Calculated properties

- orthorhombic Cu1 Rh1 Ti1 (Cmcm, orthorhombic): RPA@r²SCAN (remark: doubtful: it includes the strain energy of another functional's geometry) formation energy -0.48 eV per atom